InGaZnO4 in the amorphous state, Ga atom (bonded to 4 O; 2.91 Å from the defect) at interstitial H (charge -1; as H on metal; nearest metals Zn at 1.7 Å, In at 1.8 Å, Zn at 2.8 Å, In at 2.8 Å and Ga at 2.9 Å) by r2SCAN (remark: such values missed their lab check; a learned potential made the glass; usually not the lowest form at this charge) -> ⁷¹Ga quadrupolar coupling constant C_Q 12.5 MHz, quadrupolar asymmetry 0.41